First-principles data

a-SiO2 with a surface OH coverage of 4.1 per nm², pentakis(dimethylamido)tantalum adsorbed on a full inhibitor layer of acetic acid (bound by AcOH + OH* → C2H3O2* + H2O; 3.4 per nm²), 1.45 nm² cell; rev-vdW-DF2//r2SCAN+rVV10 (remark: not checked against measurements; one patch of a glass that a learned potential made; the slab has a lower form); adsorption energy for molecular (undissociated) adsorption, negative if favourable -0.59 eV
tungsten carbide (space group P-6m2), self-supporting film (orientation (0001), thickness 0.99 nm), 7 atomic layers, both faces W-terminated; r2SCAN; g(EF), electronic density of states per atom at the Fermi level 0.218 states/(eV atom)
gaseous SnMeF3, name: trifluoro(methyl)tin; binary-encounter-Bethe (BEB) theory on Hartree-Fock orbitals with an ωB97M-V threshold (remark: not checked against measurements); total cross section for ionization by electron impact at 15 eV 0.166 Å²; total cross section for ionization by electron impact at 20 eV 1.18 Å²; total cross section for ionization by electron impact at 30 eV 3.84 Å²; total cross section for ionization by electron impact at 50 eV 6.61 Å²; total cross section for ionization by electron impact at 70 eV 7.68 Å²; total cross section for ionization by electron impact at 100 eV 8.06 Å²
amorphous In-Ga-Zn oxide (In:Ga:Zn = 4:1:1), In atom (bonded to 6 O; 3.84 Å from the defect) at an O vacancy holding one H (charge +1; as H on metal; the missing O was bonded to 2 In, 1 Ga and 1 Zn; nearest metals Ga at 2.0 Å, Zn at 2.2 Å, In at 2.4 Å, In at 2.6 Å and In at 2.8 Å); HSE06 on r2SCAN geometries (remark: such values missed their lab check, which had only other elements; a learned potential made the glass); QCC C_Q for In-115 355 MHz
clean Ru(0001), reaction H2O → OH* + H* (dissociative adsorption), 1.01 nm² cell; r2SCAN+rVV10 (remark: this method missed its lab check on barriers); activation energy from the adsorbed state 0.88 eV; ETS relative to separated reactants 0.14 eV; reverse activation barrier Ea(rev) 1.26 eV
gas-phase dissociative electron attachment e⁻ + HfCl(OMe)2 → Hf(OMe)2⁻ + Cl; PBE0-D3(BJ)//ωB97X-D3(BJ) (remark: not checked against measurements); 0 K thermochemical limit for the reaction 4.96 eV
substitution step from [RuO2F2(H2O)2] + HF to [RuOF3(OH)(H2O)] + H2O in water; PBE0-D3(BJ)/SMD//B3LYP-D4 with 12 explicit outer waters (remark: not checked against measurements, and ωB97M-V/SMD's mean absolute error on binding constants is 1.8 log units; a closed shell was kept, though an open one is lower); log Keq at 25 °C -14.4
Al(acac)(CH3)2/Rh(211), acac: acetylacetonate; rev-vdW-DF2 (remark: some starts fell apart, so it may be short-lived); adsorption-induced change in zero-point energy -0.07 eV; adsorbate net charge from Bader charge analysis 0.42 e; adsorption-induced work function change at a coverage of one adsorbate per 1.78 nm² -0.67 eV; highest adsorbate normal-mode frequency (harmonic approximation) 3058 cm⁻¹
single Cu adatom on Cu(111) with a 3:1 Cu:Co mixed surface layer; RPBE (remark: not checked against measurements; the added element's arrangement is assumed); hopping diffusion barrier E_hop along the lowest-barrier direction 0.120 eV
gallium(III) nitride, lithium interstitial, charge +1; r2SCAN; distance between Li and its 3 nearest N neighbours 1.95 Å; force constant k of the Li–N stretch (3 nearest N atoms) 2.7 eV/Å²; distance between Li and its 3 nearest Ga neighbours 2.32 Å; force constant k of the Li–Ga stretch (3 nearest Ga atoms) 4.3 eV/Å²; Li–Ga distance (4th to 6th nearest Ga atoms) 2.40 Å; Li–Ga stretching force constant for the 4th to 6th nearest Ga atoms 3.4 eV/Å²
gas-phase reaction Mn(iPr-amd)2 + NH3 → Mn(NH2)(iPr-amd) + HiPr-amd, iPr-amd: N,N'-diisopropylacetamidinato; ωB97M-V//PBE0-D3(BJ) (remark: not checked against measurements; the saddle lies below the separated products; the reactants first form a complex; the barrier from the reactants' complex may be much higher); one-step activation enthalpy at 298 K relative to the separated reactants -11.0 kJ mol⁻¹; ΔG‡ (298 K, 1 bar), one step, relative to separated reactants 40 kJ mol⁻¹; ΔG‡ (500 K, 1 bar), one step, relative to separated reactants 75 kJ mol⁻¹; ΔG‡ (700 K, 1 bar), one step, relative to separated reactants 108 kJ mol⁻¹
an isolated pair of neutral Ge and Lu atoms, lowest electronic state found, classical scattering by the repulsive part of the potential, by centre-of-mass energy; scalar-relativistic LDA (remark: not checked against measurements); transport cross section at 100 eV 4.48 Å²; transport cross section at 300 eV 2.88 Å²; transport cross section at 1000 eV 1.64 Å²; transport cross section at 3000 eV 0.920 Å²
gas-phase dissociative ionization e⁻ + EtSH → CH3CH2S⁺ (rearranged) + H + 2 e⁻, parent molecule: ethanethiol; PBE0-D3(BJ)//ωB97X-D3(BJ) (remark: not checked against measurements); 0 K thermochemical limit for the reaction 10.76 eV
wurtzite GaN with Sc on 8.33% of the cation sites, (0001) film at -3% biaxial strain, one quasi-random Ga44Sc4N48 cell, uniform polarization reversal through the layered hexagonal structure; HSE06 on r2SCAN+rVV10 geometries (remark: not checked against measurements); transition-state energy for polarization switching, relative to the initial polar state 633.0 meV per formula unit
L12 Al3Sc Σ5 (310)[001] STGB containing P substituted for Sc, 0.95 solute atoms per nm²; r2SCAN (remark: not checked against measurements); minimum E_seg with respect to an equivalent bulk Al3Sc site (negative if bound) -1.59 eV
clean amorphous InGaZnO4 surface, surface Ga atom (bonded to 3 O, and to F of the adsorbate; 1.1 Å below the adsorbate-free surface's top heavy atom) beside intact adsorbed MoF6, coverage 0.86 per nm²; r2SCAN ΔSCF on r2SCAN+rVV10 geometries (remark: its lab check passed, but had no case like this; one small patch, and a learned potential made the glass; partly dissociated, with a bond stretched by over 18%; its calibration, in a metal, may not carry over; a bond of the surface opens); Ga 2p3/2 core ionization energy (relative to the vacuum level of the surface with no adsorbate, calibrated using one experimental peak) 1124.04 eV
A-lanthanum(III) oxide, germanium substitutional on lanthanum complexed with an oxygen vacancy, in its lowest form at each charge; r2SCAN (remark: not checked against measurements); trace of the relaxation volume tensor for q = +1, EF at the VBM 0.4 Å^3; relaxation volume at charge +1, Fermi level at the bottom of the conduction band 0.7 Å^3; strain derivative of the defect formation energy, dE_f/dε, for biaxial tension in the (001) plane, q = +1, EF at the VBM 220 meV/%; strain derivative of the defect formation energy for uniaxial stress along [100] (tensile strain positive), charge state +1, EF at the VBM, minimum over defect orientations 36 meV/%; max. dE_f/dε over orientations (uniaxial stress ∥ [100], tensile ε > 0, q = +1, EF = E_VBM) 55 meV/%
(2×1)-reconstructed Si(100) surface with one Cl per dimer atom, of which 6.8 per nm² are then replaced with F, recoil ejection of F from the surface, kick along the outward normal to the F atom, which has 1 F-Si bond to the surface and is outermost, 1.18 nm² cell at 0 K, one trajectory after a recoil of 6.915 eV; r2SCAN molecular dynamics; F_restoring on F at t = 6.73 fs 4.15 eV/Å; F_restoring on F at t = 14.89 fs 3.18 eV/Å; F_restoring on F at t = 25.4 fs 1.98 eV/Å; F_restoring on F at t = 36.56 fs 1.15 eV/Å; F_restoring on F at t = 53.1 fs 0.51 eV/Å; F_restoring on F at t = 72.29 fs 0.18 eV/Å
Nd-substituted polar orthorhombic HfO2 with Nd on 6.25% of cation sites and 1.56% of the O sites vacant to compensate it, (001) film at +2% biaxial strain, one quasi-random Hf30Nd2O63 cell; HSE06 on r2SCAN+rVV10 geometries (remark: not checked against measurements; 4f levels left out); computed VBM–CBM gap (counting any defect levels) 4.92 eV
reaction H2* → 2 H* on Al-terminated θ-CuAl2(001); r2SCAN+rVV10//rev-vdW-DF2 (remark: not checked against measurements); surface reaction energy ΔE, each adsorbate in its own cell -0.10 eV
originally adsorbate-free Ge(100) with buckled dimer rows in p(2×2) order, with 0.8 HF nm⁻² added by adsorption, 1.28 nm² cell; HSE06//r2SCAN+rVV10 (remark: r2SCAN+rVV10 missed its lab check on level shifts); E_HOMO of the slab (vs. vacuum level) -5.41 eV; CBM of the slab vs. vacuum -4.55 eV
Rh atom dissolved interstitially in amorphous W4N, relaxed from the largest voids, mean over sites; PBEsol on r2SCAN geometries (remark: not checked against measurements; a learned potential made the glass); formation energy with μ_Rh = E(bulk Rh) 0.33 eV
Sb/1H-WS2 free-standing monolayer with a four-S vacancy cluster made of two adjacent empty columns (one Sb atom); RPBE on r2SCAN+rVV10 geometries (remark: not checked against measurements); Eb for penetration through the sheet, from the landing site 4.30 eV
HCOOH* → HCO* + OH* on Ni(111); rev-vdW-DF2; breaking C-O bond distance at the TS 1.74 Å; magnitude of the imaginary vibrational wavenumber at the saddle point, slab kept rigid 285 cm⁻¹; net adsorbate charge at the transition state from Bader analysis -0.62 e; zero-point energy contribution to the forward activation barrier -0.07 eV
a-In–Ga–Zn–O with cation ratio In:Ga:Zn = 2:3:1, O atom (bonded to 2 In and 1 Ga; 3.16 Å from the defect) at interstitial H (charge -1; as a hydroxyl; nearest metals Zn at 2.4 Å, In at 2.5 Å, In at 2.5 Å, In at 2.6 Å and In at 2.9 Å); LAK on r2SCAN geometries (remark: such values missed their lab check; a learned potential made the glass; metals trap two of the electrons, and in HSE06 such forms are almost never as stable as charge +1; includes a lasting rearrangement of the glass); ¹⁷O QCC (C_Q) 5.51 MHz
aluminum arsenide, boron substitutional on arsenic, charge -2, no free-carrier scattering, 1e20 defects/cm³; HSE06 (partly with r2SCAN force constants) + T-matrix and Boltzmann transport (remark: the same calculation in r2SCAN missed its lab check on dopants that give free carriers; the defect's scattering is probably a little low); mode-averaged phonon-defect scattering rate at 0.5 THz with only the interatomic force constants (IFCs) perturbed 0.0033 ns⁻¹; mode-averaged phonon-defect scattering rate at 1 THz with only the interatomic force constants (IFCs) perturbed 0.071 ns⁻¹; mode-averaged phonon-defect scattering rate at 1.5 THz with only the interatomic force constants (IFCs) perturbed 0.38 ns⁻¹; mode-averaged phonon-defect scattering rate at 2 THz with only the interatomic force constants (IFCs) perturbed 1.4 ns⁻¹; mode-averaged phonon-defect scattering rate at 3 THz with only the interatomic force constants (IFCs) perturbed 23 ns⁻¹; mode-averaged phonon-defect scattering rate at 4 THz with only the interatomic force constants (IFCs) perturbed 24 ns⁻¹
gas-phase Mo(CO)5(PH3) fragmentation yielding Mo(CO)4(PH3) and CO; r2SCAN-D4//ωB97X-D3(BJ) (remark: not checked against measurements); bond dissociation energy at 0 K 1.78 eV
the reaction CH2N* → CH2* + N* on Co/Si-terminated CoSi(100); RPBE//rev-vdW-DF2; forward activation barrier from the adsorbed reactant 1.55 eV
the aqueous cleavage of the Si-H bond of Si(SiH3)F2-H (a cluster model of silicon) by F⁻, 3 further explicit waters, etchant at 1 mol/L, associative path; DLPNO-CCSD(T)/CBS//B3LYP-D4 plus ωB97M-V/SMD solvation (remark: this method missed its lab check); Δ‡G at 25 °C (greatest increase from the reactants or any preceding local minimum, counting those off the path) 100.0 kJ mol⁻¹; log10 of the per-bond transition state theory rate in s⁻¹ at 25 °C in 1 M etchant -4.7
Σ3 (552)/(112)[1-10] asymmetric tilt grain boundary in CsCl-type RuAl; r2SCAN; minimum Al–Al separation 2.76 Å; minimum Al-Ru distance 2.29 Å; minimum Ru–Ru separation 2.57 Å
an isolated pair of neutral Sc and In atoms, lowest electronic state found, head-on collision, by centre-of-mass energy; scalar-relativistic r2SCAN (remark: not checked against measurements); minimum interatomic separation R_min in a collision at 1000 eV 0.603 Å; minimum interatomic separation R_min in a collision at 3000 eV 0.413 Å
zinc(II) oxide, arsenic substitutional on zinc, charge +2, spin 1/2, about C3v symmetry, nucleus: Zn with 4 O at 1.96 to 2.03 Å, 5.13 Å from the atom with the most spin; PBEsol on HSE06 geometries (remark: this charge is never the stable one); zinc-67 nuclear quadrupole coupling constant (NQCC) 10.5 MHz; integrated spin magnetization in the atom's Voronoi volume 0.003 electrons